Computed values

ordered Ca0.25Sr0.75S (P4/mmm) by PET-OMat-S (machine-learned potential) (remark: without LO-TO splitting) => highest phonon wavenumber at q = 0 (without LO–TO splitting) 271 1/cm
ordered Al0.5Ga0.5SF (Pm) by TM (remark: doubtful: it includes the strain energy of another functional's geometry) => mixing enthalpy with respect to P3m1 GaSF and P3m1 AlSF -0.106 meV/atom